DFT results

Crystal, Symmetry, Case, Theory, Theoretical band gap [eV], experiment
Cd1 Cu1 O2, "P2/c, no. 13", -, HSE06, 1.21, -
Ba1 F11 Mn3 Ru1, "P6_3, no. 173", -, r2SCAN, 0.81, -
Ba3FeTiN4, C2/m, -, r2SCAN, 0.86, -
C3 Ta5, "C2/m, no. 12", -, r2SCAN, 0.00, -
As1 Fe1 Ge1 Sr1 Zn1, "P4/nmm, no. 129", -, r2SCAN, 0.00, -
In1 O2 Tl1, "I-42d, no. 122", -, r2SCAN, 2.27, -
Bi1 O5 Si1 Ti1, "P-1, no. 2", -, r2SCAN+U+rVV10, 1.63, -
Mg2Zn2SiN4, P-1, -, r2SCAN+rVV10, 2.11, -
Sb2Se3, P-1, no spin, r2SCAN+rVV10, 0.83, "Sb2Se3 (orthorhombic, Pnma): band gap = 1.2 eV (0 K, approximate)"
Ca5 Cu4 S7, "P-3m1, no. 164", -, r2SCAN, 0.66, -
antiperovskite Fe3RhN, Pm-3m, -, r2SCAN, 0.00, -
Cr2 Ni1 Rb2 Te4, "Fmmm, no. 69", -, HSE06, 1.44, -
C2 Mo1 Ta2, "P4/m, no. 83", -, r2SCAN, 0.00, -
magnesium aluminum oxide (MgAl2O4), "I-42d, no. 122", -, DD-r2SCANH, 8.06, -
Ga2 Ge1 S1, "I-42d, no. 122", -, HSE06, 1.65, -
AgInS2, Fd-3m, -, r2SCAN, 0.35, AgInS2 (tetragonal chalcopyrite-type): band gap = 1.87 eV
Bi1 Cs5 H2, "Cmmm, no. 65", -, HSE06, 0.95, -
BaCuFeF6, P212121, -, r2SCAN+U, 0.64, -
Fe1 Ga1 Mo1 O6, "P-6m2, no. 187", -, r2SCAN+U, 2.32, -
Bi2 S2 Te1, "Pnma, no. 62", -, r2SCAN+rVV10, 1.24, -
B1 Cu3 O5, "P2_1/c, no. 14", -, HSE06, 1.41, -
Cd1 Na1 P1, "P6_3/mmc, no. 194", -, r2SCAN, 0.77, -
La1 Mg1 O4 Y1, "P2_1/c, no. 14", -, r2SCAN, 4.77, -
Al1 B1 Be1 Mn1 O6, "P2_1/c, no. 14", -, r2SCANh, 2.87, -